DFT results

Crystal  Symmetry  Functional  Result
Zr$_3$MoRu$_2$Si$_3$  Amm2  PBEsol  electronic density of states near the Fermi level (within about 0.2 eV) 0.351 states/eV per atom; VRH shear modulus G 110.9 GPa; aggregate Young's modulus Y (VRH) 281.0 GPa; isotropic Poisson ratio (VRH) 0.267; polycrystalline longitudinal sound velocity 6.744 km/s; speed of sound (shear waves, polycrystal) 3.803 km/s
La$_3$Ag  P4/mmm  HSE06  electronic density of states near the Fermi level (within about 0.2 eV) 1.175 states/eV per atom; average v$_F$ 2.974 10⁵ m/s